{"formula": "monoclinic ZrO2", "case": "Sr-for-Zr substitution (Sr_Zr), net spin 0 μB at charge 0 and 1 μB at charge -1, in a metastable form at charge 0", "xc": "DD-r2SCAN", "remark": "a lower electronic state was found; one charge is never the lowest (negative U); the host also self-traps holes; from an extrapolated curve; such barriers missed their lab check, and real ones can be far lower", "activation barrier for capture of a hole at charge -1, Marcus model [eV]": 0.23}
{"formula": "pre-reactive complex in the gas-phase reaction of RuCl4 with (CH3)2NNH2 forming Ru(CH3N(CH3)NH)Cl3 and HCl", "case": "singlet", "xc": "ωB97M-V//ωB97X-D3(BJ)", "remark": "not checked against measurements; a ground state's spin is unsure", "relative enthalpy ΔH at 298 K (isolated reactants taken as zero) [kJ mol⁻¹]": -116.7}
{"formula": "baddeleyite-type HfO2", "case": "Zr–N complex (Zr_Hf–N_i), charge 0, spin 1/2, about C1 symmetry", "xc": "HSE", "remark": "this charge is never the stable one", "integrated spin density summed over all Hf sites [electrons]": -0.01, "integrated spin density summed over all N sites [electrons]": 0.70, "integrated spin density summed over all O sites [electrons]": 0.31, "integrated spin density summed over all Zr sites [electrons]": 0.00}
{"formula": "zinc-blende GaAs", "sg": "F-43m", "case": "interstitial Ta, charge +2, spin 3/2, about Td symmetry, nucleus: Ga with 4 As at 2.44 to 2.48 Å, 4.72 Å from the atom with the most spin, mean of 12 alike", "xc": "HSE", "Voronoi spin population of the atom [electrons]": 0.008, "s-projected spin magnetization within the atom's PAW sphere [electrons]": 0.001, "integrated p spin density inside the atomic PAW sphere [electrons]": 0.001, "d-projected spin magnetization within the atom's PAW sphere [electrons]": 0.002}
{"formula": "bilayer of WSiGeN4 (N-Si-N-W-N-Ge-N from the bottom) sliding from AbBcBbA BaAcAaB to AbBcBbA CbBaBbC stacking", "case": "sites lettered from the bottom, anions in capitals", "xc": "r2SCAN+rVV10", "remark": "not checked against measurements", "sliding barrier (out of AbBcBbA CbBaBbC stacking) [meV per unit cell]": 1.15, "peak interlayer shear stress (out of AbBcBbA BaAcAaB stacking) [MPa]": 1257}
{"formula": "AlClI2 adsorbed on the (10-11) facet of Ni2Al3 with Al as the terminating layer", "xc": "r2SCAN+rVV10//rev-vdW-DF2", "remark": "the same calculation in rev-vdW-DF2 missed its lab check on binding energies", "free energy of adsorption with harmonic vibrational contributions at 200 °C and 10 Pa [eV]": -1.60, "free energy of adsorption with harmonic vibrational contributions at 300 °C and 10 Pa [eV]": -1.33, "free energy of adsorption with harmonic vibrational contributions at 400 °C and 10 Pa [eV]": -1.07}
{"formula": "amorphous In-Ga-Zn-O (In:Ga:Zn = 1:4:1)", "case": "O atom (bonded to 3 Ga; 2.85 Å from the defect) at interstitial H (charge -1; as H on metal; nearest metals Ga at 1.5 Å, Ga at 2.6 Å, Ga at 2.6 Å, In at 2.9 Å and Zn at 3.2 Å)", "xc": "LAK on r2SCAN geometries", "remark": "such values missed their lab check; a learned potential made the glass; usually not the lowest form at this charge; includes a lasting rearrangement of the glass; the sign means little, as η is near 1", "nuclear quadrupole coupling constant C_Q of ¹⁷O [MHz]": 4.55}
{"formula": "Bi_3 cluster on the bare TiSi2(001) surface of the C54 phase", "case": "lowest form found, including any reaction with the surface", "xc": "GGA-PBEsol", "remark": "the same calculation in r2SCAN+rVV10 missed its lab check; it reacts with the surface, and a lower structure may well be missing; the thin slab distorts; the surface is metastable, as it has a lower form", "binding energy per atom relative to isolated adatoms (positive = bound) [eV]": -0.22, "per-atom atomization energy of the supported cluster, to free atoms and the bare surface [eV]": 3.72}
{"formula": "the reaction Si3H8* → SiH3SiH2* + SiH3* on Si-terminated NbSi2(10-12) precovered with 5.2 I per nm²", "case": "1.53 nm² cell", "xc": "rev-vdW-DF2", "remark": "this method missed its lab check on clean surfaces' barriers; DFT didn't follow the whole path", "ETS − E(gas-phase reactant) [eV]": 0.35}
{"formula": "aqueous [Ag(C2H8N2)(OH)]", "case": "T-shaped, singlet, ligand bound by 2 amine N; ligand, in any protonation state: ethylenediamine", "xc": "ωB97M-V/SMD//B3LYP-D4 with 12 explicit outer waters", "total charge on the outer waters from IAO population analysis [e]": -0.19}
{"formula": "a single Zr adatom on W(211)", "xc": "r2SCAN+rVV10", "remark": "this method missed its lab check on metal adatoms; the program warned about an electronic state; the slab's magnetism may be an artefact", "energy of adsorption from the free atom (negative for stable adsorption) [eV]": -6.960}
{"formula": "zinc-blende BP", "case": "N interstitial (N_i), charge -1, no free-carrier scattering", "xc": "r2SCAN + T-matrix and Boltzmann transport", "remark": "this method missed its lab check on dopants that give free carriers; may not be converged in the phonon mesh; rough, as an atom is too loosely held to be harmonic", "critical defect concentration for a 10% drop in κL at 300 K [cm^-3]": 7e+18, "critical defect concentration for a 50% drop in κL at 300 K [cm^-3]": 1.2e+20}
{"formula": "Cu", "sg": "Fm-3m", "case": "cleavage through a sheet of Al on Cu sites in the (111) plane, 2.01 Al per nm² or 1 per 9 primitive cells of the plane, neutral cell, cut between atomic planes 2.06 Å apart", "xc": "r²SCAN", "remark": "this method missed its lab check", "change in relaxed cleavage energy per aluminum atom (energy of segregation from the crystal to the cleaved surface, negative means embrittlement) [eV]": -0.19, "relative shift of the relaxed separation work from the pure-crystal value [%]": -2.0}
{"formula": "hydroxylated α-cristobalite SiO2(101) (single silanols, 4.9 OH/nm²)", "case": "reaction O-AlMe(OiPr)* + NH2 → O-AlMe(OCMe2)* + NH3 (hydrogen abstraction by a radical; following O-H* + AlMe2(OiPr) → O-AlMe(OiPr)* + CH4; the grafted Al is bonded to one O and one OH of the surface), 1.63 nm² cell", "xc": "RPBE//r2SCAN+rVV10", "remark": "not checked against measurements; other bonds change too", "energy of reaction ΔEr (reactants and products both separated) [eV]": -0.65, "ΔE (separated reactants → adsorbed products, before desorption) [eV]": -1.42, "desorption energy of the gas-phase product [eV]": 0.77}
{"formula": "clean GaN(10-10)", "case": "Cl atom (bonded to Hf, and to Ga of the surface; one of 4 alike) of intact adsorbed HfCl4, coverage 1.01 per nm²", "xc": "PBEsol ΔSCF on r2SCAN+rVV10 geometries", "remark": "not checked against measurements", "Cl 2p3/2 XPS chemical shift referenced to the Cl atom bonded to Hf in the free HfCl4 molecule [eV]": -1.95}
{"formula": "orthorhombic Hf0.5Zr0.5O2(100) on amorphous SiO2", "case": "O atom (bonded to 1 Si at 1.66 Å, 1 Al at 1.84 Å and 1 Zr at 2.24 Å; bonded to the added Al; 0.1 Å into the orthorhombic Hf0.5Zr0.5O2 from the interface) at an O vacancy with 2 Al in place of Zr and Hf beside it (charge 0; 1.2 Å into the orthorhombic Hf0.5Zr0.5O2 from the interface) in a stack", "xc": "PBEsol ΔSCF on HSE06 geometries", "remark": "atoms' shifts narrowly missed their lab check; one small model of the interface; the alloy is an ordered stand-in", "O 1s BE shift vs. the same atom without the defect [eV]": 0.50, "initial-state contribution to the O 1s core-level shift relative to the same atom without the defect [eV]": 0.27, "screening part of the defect-induced O 1s core-level shift (same atom, with vs. without the defect) [eV]": 0.23}
{"formula": "Pd diffusion along the [1-210] symmetric tilt boundary with a (10-12) boundary plane in hcp Ru", "xc": "GGA-PBEsol", "remark": "the same calculation in r2SCAN missed its lab check", "sum of migration energy along [1-210] and any defect formation energy [eV]": 4.12, "sum of migration energy along [10-1-1] and any defect formation energy [eV]": 4.48, "activation energy in the easiest direction minus the bulk value [eV]": -1.17, "activation energy in the easiest direction minus the bulk value, plus the segregation energy [eV]": -1.47}
{"formula": "Fe interstitial in hydrogenated amorphous silicon nitride (a-SiN:H, 20 at.% H)", "case": "charge +2, Fermi level at mid-gap, mean over cells' lowest sites", "xc": "HSE06 on r2SCAN geometries", "remark": "not checked against measurements; the glass is a bond-switching model; the guest binds to a flaw of the glass in some cells", "solution energy relative to a free iron atom [eV]": -1.53}
{"formula": "rearranged form of amorphous Al2O3 with F", "case": "recoil ejection of AlF from the surface, kick along the outward normal to the group AlF as a whole, which has 3 Al-O bonds to the surface and whose Al lies 1.40 Å below the highest atom, 1.11 nm² cell at 0 K, one trajectory after a recoil of 18.28 eV", "xc": "r2SCAN molecular dynamics", "remark": "a learned potential made the glass", "restoring force on AlF at 6.18 fs [eV/Å]": 5.27, "restoring force on AlF at 12.52 fs [eV/Å]": 6.96, "restoring force on AlF at 19.33 fs [eV/Å]": 6.89, "restoring force on AlF at 28.59 fs [eV/Å]": 4.74, "restoring force on AlF at 38.4 fs [eV/Å]": 2.55, "restoring force on AlF at 49.38 fs [eV/Å]": 2.31}
{"formula": "ZrSiO4", "sg": "I41/amd", "case": "Al–vacancy complex (Al_Si–V_O), charge +1", "xc": "r²SCAN", "average Bader charge of 2 O atoms 3.4 Å from the defect center [e]": -1.48, "Bader charge of one O atom 3.5 Å from the defect center [e]": -1.50, "Bader charge of one Zr atom 3.5 Å from the defect center [e]": 2.71, "average Bader charge of 2 O atoms 3.8 Å from the defect center [e]": -1.50, "Bader charge of one Si atom 4.0 Å from the defect center [e]": 3.18, "Bader charge of one Si atom 5.1 Å from the defect center [e]": 3.18}
{"formula": "rhombohedral LaAlO3", "case": "Ca–N complex (Ca_La–N_O), in its lowest form at each charge", "xc": "HSE", "remark": "rough, as the host's stress is far from linear; the supercell may bias an open shell's anisotropy; depends on the cell's size; it may have changed its form; not checked against measurements", "ΔE_form (+1% strain, uniaxial stress ∥ [100], q = +3, EF at VBM, most stable orientation) [meV]": 107}
{"formula": "N absorbed interstitially just under the (110) surface of Nb", "case": "1.6 N atoms/nm², most stable site up to 2.15 Å deep", "xc": "RPBE on rescaled rev-vdW-DF2 geometries", "remark": "the same calculation in rev-vdW-DF2 missed its lab check on pure metals", "absorption energy of N relative to NH3(g) − 3/2 H2(g) (negative = exothermic) [eV]": -0.91, "ΔE vs. N(ads) [eV]": 0.52}
{"formula": "fluorinated (111) face of bixbyite-structured In2O3 carrying 3.4 bridging fluorine atoms per square nanometer", "case": "F atom (in C5HF6O2; bonded to C; one of 6 alike) of reacted hexafluoroacetylacetone (enol) (split into C5HF6O2 (on In) and H (on O)), coverage 0.56 per nm²", "xc": "PBEsol ΔSCF on r2SCAN+rVV10 geometries", "remark": "its lab check passed, but had no case like this; other products may be lower", "BE(F 1s) relative to E_vac of the surface prior to adsorption (single-line experimental calibration) [eV]": 693.50}
{"formula": "diffusion of the N vacancy along the Σ9 (221)[1-10] symmetric tilt grain boundary in rock-salt TiN", "xc": "GGA-PBEsol", "remark": "not checked against measurements", "E_seg relative to the same defect in bulk TiN (negative = bound) [eV]": -0.26}